Calculations on a (11-20)-oriented surface of Sc5C (scandium carbide) (space group R-3m) (8.1-Å-thick slab) with r2SCAN meta-GGA yield a work function Φ of 3.10 eV.
With HISS, we obtain for a (10-10)-oriented surface of Ti3TaNb2Ru6 intermetallic (space group P-3m1) (7.6-Å-thick slab) a work function Φ of 3.52 eV.